First-principles data

| crystal | space group | case | functional | result |
|---|---|---|---|---|
| Ta2O5 | Cm | sheared by +3% between the [100] and [010] axes | r²SCAN | electron effective mass 2.29 m_e |
| W4S3Se4Te | P3m1 | 0.5 GPa | r2SCAN+D3(BJ) | lattice constant a 3.269 Å; lattice constant c 25.75 Å; density 8.885 g/cm³; mean distance to the nearest neighbour 2.496 Å; shortest distance from Se to its first shell of neighbours 2.517 Å; longest distance from Se to its first shell of neighbours 2.531 Å |